Simulation summary

* In2WO6 (P321, No. 150), (30-32) surface: DFT (r2SCAN) specific surface energy 1.11 J m⁻²
* Hf3TaOs2N (Fd-3m), (331) surface: DFT (r2SCAN) specific surface energy 2.84 J m⁻²
* SrAgGa6 (P4/mmm), (101) surface: DFT (r2SCAN) specific surface energy 0.88 J m⁻²
* SrLaSnSbO7 (Imma, No. 74), (0 1 1) surface: DFT (r2SCAN) (remark: may be polar) specific surface energy 1.69 J m⁻²
* In2Sn7Te10 (P4/mmm, No. 123), (1 0 0) surface: r2SCAN+rVV10 specific surface energy 0.33 J m⁻²
* SrCa2PSI (P3m1, No. 156), (0001) surface: DFT (r2SCAN) specific surface energy 0.33 J m⁻²
* TaNb4S4 (I4/m, No. 87), (1 3 0) surface: DFT (r2SCAN) specific surface energy 1.03 J m⁻²
* (CO2)(TeF6) (P2/m, No. 10), (1 0 1) surface: r2SCAN+rVV10 specific surface energy 0.12 J m⁻²
* ScGa2 (Imma, No. 74), (0 0 1) surface: DFT (r2SCAN) specific surface energy 1.19 J m⁻²
* Na7Bi3Nb4O21 (R3, No. 146), (0001) surface: DFT (r2SCAN) specific surface energy 0.42 J m⁻²
* SrCu2Al (R-3m), (11-26) surface: DFT (r2SCAN) specific surface energy 1.04 J m⁻²
* ScMo3 (P3m1, No. 156), (01-11) surface: DFT (r2SCAN) specific surface energy 2.42 J m⁻²